Simulation summary

Ba2HfO4 (space group I4/mmm, tetragonal) was studied in DFT-HSE06, where its calculated smallest direct gap equals 5.107 eV.

Within DFT (LDA), Mg4HfZrFe2Rh8 (space group I4/mmm, tetragonal) (remark: doubtful: it includes the strain energy of another functional's geometry) is found to have an energy of formation of -0.5 eV per atom.

lead zirconium oxide (space group R-3c, rhombohedral) was studied in DFT-HSE06, where its calculated smallest direct gap equals 3.797 eV.

Hg2RhAl3 (space group R-3m, rhombohedral) (at p = 10 GPa) was studied in r²SCAN+SOC, where its volume equals 16 Å³ per atom.

MgCu2SiTe4 (space group I-42m, tetragonal) was studied in PBE0, where its calculated band gap equals 2.3 eV.

Within DFT (LDA), Ca2Au5Al2 (space group P4/mmm, tetragonal) (remark: without LO-TO splitting) is found to have a top optical phonon of 375 cm⁻¹.

Within BEEF-vdW, caesium lead bromide (space group P4/mbm, tetragonal) is found to have a calculated band gap of 2.0 eV.

Within rVV10, C8H12N4 (space group P-1, triclinic) (uniaxial [001] strain of +1.2%) (remark: doubtful) is found to have a hole mass (harmonic mean over directions) of 7.515 m_e.

Within WC, NaF2H (space group R-3m, rhombohedral) is found to have a calculated band gap of 7.1 eV.

Within DFT-HSE06, CsRbH2Cl4 (space group I422, tetragonal) (at p = 0.5 GPa) is found to have a calculated smallest direct gap of 6.719 eV.

Within WC, ZrTi3O8 (space group Pm, monoclinic) (uniaxial [010] strain of -2.4%) is found to have a hole mass (harmonic mean over directions) of 1.596 m_e.

Al4NP2As (space group Pmm2, orthorhombic) was studied in PET-MAD-S 1.6 (machine-learned potential), where its elastic Debye temperature equals 557.4 K.

Ag3Cu3Ga2 (space group Pmmm, orthorhombic) was studied in BEEF-vdW, where its energy of formation equals 0.0 eV per atom.

ScNiZnAl (space group F-43m, cubic) was studied in DFT-HSE06 (remark: without LO-TO splitting), where its top optical phonon equals 285 cm⁻¹.

VHfTaS6 (space group R-3, rhombohedral) (R-3 ordering, 0% unlike pairs) was studied in r²SCAN+D3(BJ), where its volume equals 20 Å³ per atom.

Ba3Nb2SnO9 (space group P-3m1) (+2% biaxial strain in the (10-10) plane) was studied in SevenNet-0 (machine-learned potential) (remark: doubtful: this method may have relaxed the cell to another structure than the given one), where its energy relative to the unstrained cell equals -10.36 meV/atom and its mean in-plane stress, positive in tension equals -1.395 GPa.

Within DFT-PBEsol, Ta7Pd (space group Pm-3, cubic) is found to have a bulk modulus of 216 GPa.

Within HSEsol, Sc6SnGeO4 (space group C2/m, monoclinic) is found to have a calculated band gap of 0.0 eV.

Sc3Ti2N4 (space group R-3m) (on the lattice of Sc3Zr2N4) was studied in N12, where its calculated band gap equals 0.0 eV.

Within TM, BaSr4La4 (space group I4/mmm, tetragonal) is found to have a density of states within about 0.2 eV of the Fermi level of 1.675 states/eV per atom.

CmO2 (space group Fm-3m, cubic) was studied in DFT-PBEsol, where its bulk modulus equals 190 GPa.

Within DFT-PBEsol, AgCu2Sb4 (space group R-3m, rhombohedral) (remark: without LO-TO splitting) is found to have a top optical phonon of 163 cm⁻¹.

Within PBE0@PBE, Pb2OF2 (space group P42/nmc) is found to have a calculated smallest direct gap of 4.796 eV.

Within DFT-PBEsol, MnTiSb2 (space group P-3m1, trigonal) (ferromagnetic alignment) is found to have a net moment of 0.8 μB per atom.

BaSrAgBi (space group F-43m, cubic) (+2% biaxial strain parallel to (111), zero out-of-plane strain) was studied in PET-OMAD-S (machine-learned potential), where its energy relative to the unstrained cell equals 5.818 meV/atom and its mean in-plane stress, positive in tension equals 1.332 GPa.

SnIn2GeP4 (space group Fmm2) was studied in PET-OMAD-S (machine-learned potential) (remark: without LO-TO splitting), where its top optical phonon equals 358 cm⁻¹.

Within DFT-r2SCAN, Fe4Ti3Si (space group Im-3m, cubic) is found to have a volume of 12 Å³ per atom.

Co3AgCu4 (space group Pmm2, orthorhombic) (using the Pt3AgCu4 cell parameters) was studied in DFT-PBEsol, where its density of states within about 0.2 eV of the Fermi level equals 0.893 states/eV per atom, its spin polarisation near the Fermi level equals -60.55 % and its largest spin moment on one atom equals 1.779 μB.

KAg2AsCl6 (space group R-3) was studied in WC (remark: doubtful), where its hole mass (harmonic mean over directions) equals 2.717 m_e.

Within DFT-r2SCAN, ZnPbO3 (space group R32, rhombohedral) is found to have an elastic constant C33 of 200.5 GPa, an elastic constant C44 of 40.69 GPa, a Poisson's ratio (Hill average) of 0.361, a longitudinal speed of sound in a polycrystal of 4.986 km/s, a transverse speed of sound in a polycrystal of 2.328 km/s and an elastic Debye temperature of 337.7 K.

MgSn2Sb2 (space group R-3m) was studied in DFT-HSE06, where its calculated band gap equals 0.0 eV.

Within DFT-HSE06, Ba2Pd6GaAs (space group R-3m, rhombohedral) (remark: without LO-TO splitting) is found to have a top optical phonon of 275 cm⁻¹.